Within TASK, O-vacancy defect near the interface of an amorphous La2O3 film on amorphous SiO2 (0.3 Å deep in the a-SiO2 layer measured from interface 1, bonded to 2 La and 1 Si) (remark: one site in one model; a metastable level in HSE06; the same calculation in HSE06 missed its lab check) is found to have a (+1/0) charge transition level above the a-La2O3 VBM of 1.84 eV.